[r²SCAN+rVV10 with HSE06 band edges] Nd2O3(0001) [P-3m1]/SnO2(100) [P4_2/mnm] (remark: 4f levels left out): valence band lineup (Nd2O3 measured from SnO2) = 0.751 eV, conduction band lineup (Nd2O3 measured from SnO2) = 3.17 eV
[r²SCAN+rVV10] CoSi2(110) [Fm-3m] on ScAl3N4(010) [Cm] [wurtzite (11-20)], fit 2: shortest interatomic distance across the interface = 1.76 Å, interface dipole potential step ΔV = 1.89 eV